r2SCAN+DMFT at 600 K with a fixed double counting, paramagnetic gives Fe3RhAl4 (P4/mmm, tetragonal) (double counting: fixed, bands: r2scan, kelvin: 600) an Eg (DMFT, paramagnetic) of 0.0 eV, a largest long-lived local moment of the paramagnet along a single axis from dynamical mean-field theory of 1.00 μB and a largest equal-time local moment ⟨m_z²⟩^(1/2) from dynamical mean-field theory (DMFT) of 1.85 μB.
GGA-PBEsol predicts that Co6PdPt (Fm-3m, cubic) has a D_calc of 11.63 g/cm3, a signed distance to the hull of all other phases (positive above) of 57 meV atom⁻¹ and an electronic DOS g(EF) of 1.29 per eV per atom.
r²SCAN predicts that a (100) slab of Mn6Zn2CN (P4/mmm, tetragonal) has a surface energy γ of 1.41 J m-2.
r²SCAN gives Ti10NbW2MoN14 (P1, triclinic) an E_form of -1.50 eV atom⁻¹.
r²SCAN gives HfNbSi2 (P2_1/m, monoclinic) a V/N of 16.1 Å3/atom.
r²SCAN gives PdGa4O8 (C2/m, monoclinic) an E_form of -1.70 eV atom⁻¹.
r²SCAN predicts that VMn3 (Immm, orthorhombic) has a D_calc of 6.30 g/cm3, a signed distance to the hull of all other phases (positive above) of 20 meV atom⁻¹, a cohesion energy of 3.69 eV atom⁻¹ and an electronic DOS g(EF) of 0.65 per eV per atom.
HSE gives Sr3IrO5 (C2/c, monoclinic) a V/N of 14.7 Å3/atom.